Simulation summary

Within r2SCAN+D3(BJ), delta-Sb2Te (-0.75% biaxial strain in the (10-10) plane) is found to have a lowest optical phonon at the zone centre (negative if imaginary) of 25.62 cm⁻¹.
η-AuSn4 in Ccce, #68 (-1.6% uniaxial strain along [001]) was studied in MACE-MPA-0 (machine-learned potential), where its lowest optical phonon at the zone centre (negative if imaginary) equals 17.10 cm⁻¹.